Calculated properties

Crystal  Space group  Method  Result
Au2Zn8Ga  C2/m  r2SCAN meta-GGA  Bader partial charge averaged over Au sites -0.80 e; Bader partial charge averaged over Zn sites 0.21 e; Bader partial charge averaged over Ga sites -0.11 e
C20H18O2  P21/c  r²SCAN+rVV10  Bader partial charge averaged over C sites 0.07 e; Bader partial charge averaged over H sites 0.05 e; Bader partial charge averaged over O sites -1.16 e
CaAg4Ga2  P42/mnm  r2SCAN meta-GGA  Bader partial charge averaged over Ca sites 1.42 e; Bader partial charge averaged over Ag sites -0.34 e; Bader partial charge averaged over Ga sites -0.03 e
FrMn(HSO4)(SO4)·2H2O  P1  r²SCAN+U  Bader partial charge averaged over Fr sites 0.94 e; Bader partial charge averaged over Mn sites 1.64 e; Bader partial charge averaged over H sites 0.64 e; Bader partial charge averaged over S sites 4.07 e; Bader partial charge averaged over O sites -1.39 e